Calculated properties

compound & symmetry & case & functional & remark & ionization energy [eV] \\
\hline
Li₄UO₅ (110) surface & I4/m, no. 87 & 4.7 Å thick film & TASK & - & 5.21 \\
SrHOCl (112̄0) surface & P6₃mc, no. 186 & 6.2 Å thick film & HSE06 & - & 6.85 \\
KAgSe (100) surface & P4/nmm, no. 129 & 13.3 Å thick film & r2SCAN+D3(BJ)-ATM & - & 3.61 \\
TlHCl₂ & P2₁/m, no. 11 & two-dimensional (2D) nanosheet, 2-layer & LDA & - & 6.62 \\
bismuth sulfide (0001) surface & R3̄c, no. 167 & 12.4 Å thick film & PBEsol+D3(BJ) & - & 4.82 \\
MnSbSe2Br & Pnma & (010) surface, 7.9 Å film & HISS & not the ground state & 6.48 \\
SrSnS₂ (010) surface & Cm, no. 8 & 8.8 Å thick film & HSE06 & - & 3.83 \\
GaTaO4 & I41md & (100) surface, 9.8 Å film & r2SCAN+D3(BJ)-ATM & - & 7.67 \\